## LaPt4Ge12 in Im-3, neutral Ge-on-Pt antisite, 34-atom cell, from the pure elements
HSE06 results
remark: doubtful: it includes the strain energy of another functional's geometry
formation energy: 1.74 eV